Computed values

| Formula | Space group | Functional | Remark | net spin moment [μ_B/atom] |
|---|---|---|---|---|
| YAu6Si2 | P4/mmm | DFT (r2SCAN) | - | 0.00 |
| Sc3Ir2 | P-3m1 | DFT (r2SCAN) | - | 0.00 |
| CaV3O5 | Cmcm | DFT (r2SCAN) | - | 0.00 |
| CoIn8 | I422 | DFT (r2SCAN) | - | 0.06 |
| BaSiO3 | R-3m | hybrid DFT (HSE06) | - | 0.00 |
| MoCuZn2 | P4/mmm | DFT (r2SCAN) | - | 0.00 |
| Ti5Te4 | I4/m | DFT (PBEsol) | - | 0.00 |
| Ca2CuBe2P3 | P63/mmc | r2SCANh | - | 0.00 |
| Pd2Te | Pnma | r2SCAN+rVV10 | - | 0.00 |
| K2NiF4-type Ba2SnO4 | - | hybrid DFT (HSE06) | - | 0.00 |
| Na2ZrF6 | P21/c | PBE0 | - | 0.00 |
| Sc6Se5 | R3m | DFT (r2SCAN) | the magnetic order is undecided | 0.04 |
| TaAl5 | P4/nmm | vdW-DF-cx | - | 0.00 |
| ScTiNi2Sn2 | R3m | r2SCAN+rVV10 | - | 0.00 |
| Re3Co | P63/mmc | DFT (r2SCAN) | - | 0.17 |
| Nb2Ni3Se8 | Pbam | DFT (r2SCAN) | - | 0.00 |
| Bi2InTe4 | R-3m | optB86b-vdW | - | 0.00 |
| BiMg2FeO6 | R3 | r2SCAN+U | - | 0.00 |
| Gd6MnPo2 | P-62m | DFT (r2SCAN) | - | 4.98 |
| MgSn2Sb2 | Cmc2_1 | r2SCAN+rVV10 | - | 0.00 |
| Sc2BeSi3 | Fmmm | DFT (r2SCAN) | - | 0.00 |
| NaZn2InTe4 | I-42m | r2SCAN+rVV10 | - | 0.00 |
| Tl2SeBr6 | I4/m | HSEsol | - | 0.00 |
| Zr6Co16Zn7 | Fm-3m | DFT (r2SCAN) | - | 0.00 |
| Fe13Si2 | P-1 | DFT (r2SCAN) | - | 2.17 |
| MgCd2Se2S | Cmc21 | hybrid DFT (HSE06) | - | 0.00 |
| CsCrO3F | Cc | DFT (r2SCAN) | - | 0.00 |
| GeSb4S4 | P-3m1 | optB86b-vdW | - | 0.00 |
| CoTi2O2(PO4)2 | P2_1/c | r2SCAN+U | the magnetic order is undecided | 0.20 |
| Ag2MgSiSe4 | I-42m | r2SCAN+rVV10 | - | 0.00 |
| FeZn2 | I4/mmm | DFT (r2SCAN) | - | 0.87 |
| β-Al2TiO5 | Cmcm | r2SCAN+rVV10 | - | 0.00 |